* one-layer MoS₂ with 0.7 S atoms per nm² replaced by O, recoil ejection of MoO from the surface, 19.47 eV outward normal kick, whole MoO moiety with shared ligands, anchored by 5 Mo-S and 2 O-Mo bonds, Mo 1.63 Å below the highest atom, 1.40 nm² cell, 0 K, 1 trajectory: r2SCAN molecular dynamics magnetization integrated over the atomic spheres of the MoO at 9.29 fs 0.00 Bohr magnetons, magnetization integrated over the atomic spheres of the MoO at 20.53 fs 0.00 Bohr magnetons, magnetization integrated over the atomic spheres of the MoO at 34.41 fs 1.20 Bohr magnetons, magnetization integrated over the atomic spheres of the MoO at 49.85 fs 1.69 Bohr magnetons, magnetization integrated over the atomic spheres of the MoO at 65.53 fs 1.68 Bohr magnetons, magnetization integrated over the atomic spheres of the MoO at 81.44 fs 1.71 Bohr magnetons